When Mg-doped polar orthorhombic (Pca2_1) Hf0.5Zr0.5O2 with Mg on 3.12% of cation sites, compensating vacancies on 1.56% and uncompensated vacancies on 1.56% of the O sites (unstressed, one Zr16Hf15MgO62 special quasi-random structure, single-domain, long axis labelled 1, positive 3 along the polarization relative to the fluorite parent phase) is calculated with r²SCAN+rVV10 (remark: not checked against measurements), the elastic modulus C11 is 361 GPa, the elastic modulus C22 is 390 GPa, the elastic modulus C33 is 384 GPa, the elastic modulus C23 is 127 GPa, the elastic modulus C13 is 109 GPa and the elastic modulus C12 is 141 GPa. We ran r2SCAN meta-GGA on HfO2 (polar orthorhombic, Pca2_1) co-doped with Al on 3.12% and Sc on 3.12% of cation sites, with charge-compensating vacancies on 1.56% of the O sublattice (unstressed, one Hf30AlScO63 special quasi-random structure, single-domain, long axis labelled 1, positive 3 along the polarization relative to the fluorite parent phase) (remark: not checked against measurements) and found that its elastic modulus C11 is 358 GPa, its elastic modulus C22 is 396 GPa, its elastic modulus C33 is 381 GPa, its elastic modulus C23 is 127 GPa, its elastic modulus C13 is 102 GPa and its elastic modulus C12 is 138 GPa. When vacancy-compensated Nd-doped Pca2₁ ZrO2, Nd on 6.25% of cation sites and vacancies on 1.56% of O sites ((111) thin film under +2% epitaxial strain, equal biaxial, one Zr30Nd2O63 SQS supercell, single-domain, Cartesian 1 along the longest lattice vector of the polar cell, 3 along +P with fluorite as the zero of polarization) is calculated with DFT-LDA (remark: not checked against measurements), the elastic modulus C11 is 321 GPa, the elastic modulus C22 is 357 GPa, the elastic modulus C33 is 352 GPa, the elastic modulus C23 is 115 GPa, the elastic modulus C13 is 100 GPa and the elastic modulus C12 is 122 GPa. When wurtzite-type Zn0.67Mg0.33O with beryllium substituted on 4.17% of the cation sites (stress-free, Zn30Mg16Be2O48 SQS supercell, one configuration, monodomain) is calculated with HSE06 hybrid DFT (remark: not checked against measurements), the elastic modulus C11 is 213 GPa, the elastic modulus C12 is 114 GPa, the elastic modulus C13 is 101 GPa, the elastic modulus C33 is 202 GPa and the elastic modulus C44 is 49 GPa. When polar Pca2₁ HfO2 with cation-site fractions of 12.5% Al and 6.25% Mo (unstressed, one Hf26Al4Mo2O64 special quasi-random structure, single-domain, long axis labelled 1, positive 3 along the polarization relative to the fluorite parent phase) is calculated with r2SCAN meta-GGA (remark: not checked against measurements), the elastic modulus C11 is 176 GPa, the elastic modulus C22 is 352 GPa, the elastic modulus C33 is 362 GPa, the elastic modulus C23 is 116 GPa, the elastic modulus C13 is 38 GPa and the elastic modulus C12 is 84 GPa. When wurtzite GaN with 4.17% Sr and 4.17% Ge on the cation sublattice (stress-free, Ga44Sr2Ge2N48 SQS supercell, one configuration, monodomain) is calculated with HSE06 hybrid DFT (remark: not checked against measurements), the elastic modulus C11 is 337 GPa, the elastic modulus C12 is 128 GPa, the elastic modulus C13 is 100 GPa, the elastic modulus C33 is 366 GPa and the elastic modulus C44 is 92 GPa. We ran HSE06 hybrid DFT on polar Pca2₁ HfO2 with cation-site fractions of 3.12% Mg and 3.12% W (unstressed, one Hf30MgWO64 special quasi-random structure, single-domain, long axis labelled 1, positive 3 along the polarization relative to the fluorite parent phase) (remark: not checked against measurements) and found that its elastic modulus C11 is 335 GPa, its elastic modulus C22 is 406 GPa, its elastic modulus C33 is 400 GPa, its elastic modulus C23 is 126 GPa, its elastic modulus C13 is 89 GPa and its elastic modulus C12 is 126 GPa. We ran r2SCAN meta-GGA on polar Pca2₁ ZrO2 with cation-site fractions of 3.12% Ca and 3.12% W (unstressed, one Zr30CaWO64 special quasi-random structure, single-domain, long axis labelled 1, positive 3 along the polarization relative to the fluorite parent phase) (remark: not checked against measurements) and found that its elastic modulus C11 is 309 GPa, its elastic modulus C22 is 369 GPa, its elastic modulus C33 is 362 GPa, its elastic modulus C23 is 118 GPa, its elastic modulus C13 is 86 GPa and its elastic modulus C12 is 116 GPa. We ran DFT-LDA on Hf0.5Zr0.5O2 (polar orthorhombic, Pca2_1) co-doped with Al on 6.25% and Ti on 3.12% of cation sites, with charge-compensating vacancies on 1.56% of the O sublattice (unstressed, one Zr15Hf14Al2TiO63 special quasi-random structure, single-domain, long axis labelled 1, positive 3 along the polarization relative to the fluorite parent phase) (remark: not checked against measurements) and found that its elastic modulus C11 is 356 GPa, its elastic modulus C22 is 400 GPa, its elastic modulus C33 is 401 GPa, its elastic modulus C23 is 142 GPa, its elastic modulus C13 is 121 GPa and its elastic modulus C12 is 151 GPa. We ran r2SCAN meta-GGA on wurtzite GaN with 25% Sr and 25% Si on the cation sublattice (stress-free, Ga24Sr12Si12N48 SQS supercell, one configuration, monodomain) (remark: not checked against measurements) and found that its elastic modulus C11 is 212 GPa, its elastic modulus C12 is 104 GPa, its elastic modulus C13 is 77 GPa, its elastic modulus C33 is 225 GPa and its elastic modulus C44 is 60 GPa. We ran r²SCAN+rVV10 on wurtzite ZnO with 8.33% Na and 8.33% B on the cation sublattice (stress-free, Zn40Na4B4O48 SQS supercell, one configuration, monodomain) (remark: not checked against measurements) and found that its elastic modulus C11 is 167 GPa, its elastic modulus C12 is 101 GPa, its elastic modulus C13 is 93 GPa, its elastic modulus C33 is 175 GPa and its elastic modulus C44 is 35 GPa. When Ca-doped polar orthorhombic (Pca2_1) Hf0.5Zr0.5O2 with Ca on 3.12% of cation sites, compensating vacancies on 1.56% and uncompensated vacancies on 1.56% of the O sites (unstressed, one Zr16Hf15CaO62 special quasi-random structure, single-domain, long axis labelled 1, positive 3 along the polarization relative to the fluorite parent phase) is calculated with DFT-LDA (remark: not checked against measurements), the elastic modulus C11 is 393 GPa, the elastic modulus C22 is 397 GPa, the elastic modulus C33 is 386 GPa, the elastic modulus C23 is 140 GPa, the elastic modulus C13 is 134 GPa and the elastic modulus C12 is 164 GPa. When polar orthorhombic (Pca21) Hf0.5Zr0.5O2 with Gd on 6.25% of the cation sites, Si on 3.12% of the cation sites and compensating vacancies on 1.56% of the O sites (stress-free, one quasi-random Zr15Hf14Gd2SiO63 cell, single domain, axis 1 the long one and 3 along the polarization as counted from fluorite) is calculated with DFT-LDA (remark: not checked against measurements), the elastic modulus C11 is 359 GPa, the elastic modulus C22 is 384 GPa, the elastic modulus C33 is 383 GPa, the elastic modulus C23 is 137 GPa, the elastic modulus C13 is 131 GPa and the elastic modulus C12 is 150 GPa. When polar Pca2₁ Hf0.5Zr0.5O2 with cation-site fractions of 6.25% Mg and 12.5% Ta (unstressed, one Hf13Zr13Ta4Mg2O64 special quasi-random structure, single-domain, long axis labelled 1, positive 3 along the polarization relative to the fluorite parent phase) is calculated with r²SCAN+rVV10 (remark: not checked against measurements), the elastic modulus C11 is 357 GPa, the elastic modulus C22 is 388 GPa, the elastic modulus C33 is 380 GPa, the elastic modulus C23 is 124 GPa, the elastic modulus C13 is 98 GPa and the elastic modulus C12 is 137 GPa. We ran r²SCAN+rVV10 on vacancy-compensated Ba-doped Pca2₁ HfO2, Ba on 6.25% of cation sites and vacancies on 3.12% of O sites ((111) thin film under -2% epitaxial strain, equal biaxial, one Hf30Ba2O62 SQS supercell, single-domain, Cartesian 1 along the longest lattice vector of the polar cell, 3 along +P with fluorite as the zero of polarization) (remark: not checked against measurements) and found that its elastic modulus C11 is 400 GPa, its elastic modulus C22 is 338 GPa, its elastic modulus C33 is 340 GPa, its elastic modulus C23 is 108 GPa, its elastic modulus C13 is 119 GPa and its elastic modulus C12 is 151 GPa. When polar Pca2₁ HfO2 with cation-site fractions of 3.12% Ca and 3.12% W (unstressed, one Hf30CaWO64 special quasi-random structure, single-domain, long axis labelled 1, positive 3 along the polarization relative to the fluorite parent phase) is calculated with r²SCAN+rVV10 (remark: not checked against measurements), the elastic modulus C11 is 380 GPa, the elastic modulus C22 is 402 GPa, the elastic modulus C33 is 390 GPa, the elastic modulus C23 is 130 GPa, the elastic modulus C13 is 110 GPa and the elastic modulus C12 is 146 GPa. When polar orthorhombic (Pca21) Hf0.5Zr0.5O2 with Y on 3.12% of the cation sites and F on 1.56% of the anion sites (stress-free, one quasi-random Zr16Hf15YO63F cell, single domain, axis 1 the long one and 3 along the polarization as counted from fluorite) is calculated with r²SCAN+rVV10 (remark: not checked against measurements), the elastic modulus C11 is 387 GPa, the elastic modulus C22 is 398 GPa, the elastic modulus C33 is 386 GPa, the elastic modulus C23 is 130 GPa, the elastic modulus C13 is 115 GPa and the elastic modulus C12 is 151 GPa. We ran DFT-LDA on wurtzite Zn0.67Mg0.33O with Sc on 12.5% of the cation sites and compensating vacancies on 6.25% of the cation sites (stress-free, one quasi-random Zn23Mg16Sc6O48 cell, single domain) (remark: not checked against measurements) and found that its elastic modulus C11 is 171 GPa, its elastic modulus C12 is 111 GPa, its elastic modulus C13 is 90 GPa, its elastic modulus C33 is 66 GPa and its elastic modulus C44 is 46 GPa. When wurtzite-type Zn0.67Mg0.33O with calcium substituted on 16.7% of the cation sites (stress-free, Zn24Mg16Ca8O48 SQS supercell, one configuration, monodomain) is calculated with r2SCAN meta-GGA (remark: not checked against measurements), the elastic modulus C11 is 180 GPa, the elastic modulus C12 is 110 GPa, the elastic modulus C13 is 100 GPa, the elastic modulus C33 is 137 GPa and the elastic modulus C44 is 43 GPa. When wurtzite Zn0.67Mg0.33O doped with Ga (4.17% of cation sites), charge-compensated by cation vacancies (2.08% of cation sites) (stress-free, Zn29Mg16Ga2O48 SQS supercell, one configuration, monodomain) is calculated with r²SCAN+rVV10 (remark: not checked against measurements), the elastic modulus C11 is 199 GPa, the elastic modulus C12 is 117 GPa, the elastic modulus C13 is 102 GPa, the elastic modulus C33 is 179 GPa and the elastic modulus C44 is 42 GPa. We ran HSE06 hybrid DFT on vacancy-compensated Sr-doped Pca2₁ Hf0.25Zr0.75O2, Sr on 6.25% of cation sites and vacancies on 3.12% of O sites (unstressed, one Zr23Hf7Sr2O62 special quasi-random structure, single-domain, long axis labelled 1, positive 3 along the polarization relative to the fluorite parent phase) (remark: not checked against measurements) and found that its elastic modulus C11 is 324 GPa, its elastic modulus C22 is 352 GPa, its elastic modulus C33 is 361 GPa, its elastic modulus C23 is 115 GPa, its elastic modulus C13 is 99 GPa and its elastic modulus C12 is 124 GPa. We ran DFT (PBEsol) on vacancy-compensated K-doped Pca2₁ HfO2, K on 6.25% of cation sites and vacancies on 4.69% of O sites (unstressed, one Hf30K2O61 special quasi-random structure, single-domain, long axis labelled 1, positive 3 along the polarization relative to the fluorite parent phase) (remark: not checked against measurements; the polar phase is strongly distorted) and found that its elastic modulus C11 is 310 GPa, its elastic modulus C22 is 339 GPa, its elastic modulus C33 is 342 GPa, its elastic modulus C23 is 116 GPa, its elastic modulus C13 is 100 GPa and its elastic modulus C12 is 118 GPa. When polar orthorhombic (Pca21) HfO2 with Ce on 12.5% of the cation sites ((001) film at -2% biaxial strain, one quasi-random Hf28Ce4O64 cell, single domain, axis 1 the long one and 3 along the polarization as counted from fluorite) is calculated with DFT-LDA (remark: not checked against measurements), the elastic modulus C11 is 448 GPa, the elastic modulus C22 is 411 GPa, the elastic modulus C33 is 435 GPa, the elastic modulus C23 is 167 GPa, the elastic modulus C13 is 165 GPa and the elastic modulus C12 is 205 GPa. We ran DFT-LDA on wurtzite-type ZnS with magnesium substituted on 41.7% of the cation sites (stress-free, Zn28Mg20S48 SQS supercell, one configuration, monodomain) (remark: not checked against measurements) and found that its elastic modulus C11 is 112 GPa, its elastic modulus C12 is 60 GPa, its elastic modulus C13 is 50 GPa, its elastic modulus C33 is 124 GPa and its elastic modulus C44 is 23 GPa. When polar orthorhombic (Pca21) ZrO2 with N on 1.56% of the anion sites and Cl on 1.56% of the anion sites (0 GPa, relaxed Zr32O62NCl supercell, single domain, 1-axis on the long axis, 3-axis on the polarization vector as defined from cubic fluorite) is calculated with r2SCAN meta-GGA (remark: not checked against measurements), the elastic modulus C11 is 344 GPa, the elastic modulus C22 is 375 GPa, the elastic modulus C33 is 369 GPa, the elastic modulus C23 is 122 GPa, the elastic modulus C13 is 95 GPa and the elastic modulus C12 is 130 GPa. When polar Pca2₁ Hf0.5Zr0.5O2 with cation-site fractions of 3.12% La and 3.12% P (unstressed, one Hf15Zr15LaPO64 special quasi-random structure, single-domain, long axis labelled 1, positive 3 along the polarization relative to the fluorite parent phase) is calculated with DFT (PBEsol) (remark: not checked against measurements), the elastic modulus C11 is 326 GPa, the elastic modulus C22 is 345 GPa, the elastic modulus C33 is 344 GPa, the elastic modulus C23 is 131 GPa, the elastic modulus C13 is 113 GPa and the elastic modulus C12 is 131 GPa. We ran HSE06 hybrid DFT on wurtzite GaN with 25% Zn and 25% Sn on the cation sublattice (stress-free, Ga24Zn12Sn12N48 SQS supercell, one configuration, monodomain) (remark: not checked against measurements) and found that its elastic modulus C11 is 295 GPa, its elastic modulus C12 is 118 GPa, its elastic modulus C13 is 92 GPa, its elastic modulus C33 is 318 GPa and its elastic modulus C44 is 78 GPa. When polar Pca2₁ Hf0.5Zr0.5O2 with cation-site fractions of 6.25% Ba and 6.25% W (unstressed, one Hf14Zr14Ba2W2O64 special quasi-random structure, single-domain, long axis labelled 1, positive 3 along the polarization relative to the fluorite parent phase) is calculated with r2SCAN meta-GGA (remark: not checked against measurements), the elastic modulus C11 is 206 GPa, the elastic modulus C22 is 301 GPa, the elastic modulus C33 is 329 GPa, the elastic modulus C23 is 106 GPa, the elastic modulus C13 is 65 GPa and the elastic modulus C12 is 72 GPa. We ran HSE06 hybrid DFT on wurtzite Al0.67Sc0.33N with Ca on 8.33% of the cation sites and Ti on 8.33% of the cation sites (stress-free, one quasi-random Al24Sc16Ti4Ca4N48 cell, single domain) (remark: not checked against measurements) and found that its elastic modulus C11 is 273 GPa, its elastic modulus C12 is 148 GPa, its elastic modulus C13 is 129 GPa, its elastic modulus C33 is 161 GPa and its elastic modulus C44 is 98 GPa.